DFT results

- 3C-CSi, Au_{Si} defect, 3C polytype, charge +2, spin 1/2, about C3v symmetry, nucleus: C with 3 Si at 1.88 to 1.91 Å and 1 Au at 2.09 Å, 3.45 Å from the atom with the most spin, mean of 3 alike: DD-PBE0 on HSE06 geometries A_iso(¹³C) 2.77 MHz, anisotropic ¹³C HFC A_aniso (A∥ = A_iso + 2A_aniso) 7.31 MHz, atomic spin population (Voronoi partitioning) 0.062 electrons